Simulation summary

PBEsol on HSE06 geometries run on cubic Y2O3 (Ia-3), Al on Y's site next to Si on Y's site, charge 0, spin 1/2, on the Y site with 6 O at a mean 2.28 Å and the Y site with 6 O at a mean 2.28 Å, about C1 symmetry, nucleus: Y with 6 O at 2.22 to 2.79 Å, 3.91 Å from the atom with the most spin (remark: hardly checked against measurements for such a metal; this charge is never the stable one; the orbital term is left out, and may be large; the isotropic part lacks core polarization) finished: ⁸⁹Y isotropic hyperfine coupling constant = -66.1 MHz, anisotropic ⁸⁹Y hyperfine parameter b (A∥ = a + 2b) = -4.39 MHz